r2SCAN run on interstitial O in the SiO2/Si(111) interface region, interface 1, 0.6 Å deep in Si, 2 bonded Si neighbours when charged 0, 2 when charged -2 (remark: one site in one model; one charge is only metastable; its rebonding leaves an atom further out short of a bond; its depth differs with its charge; the same calculation in HSE06 missed its lab check) finished: transition level above valence band of Si (-1/-2) = 0.99 eV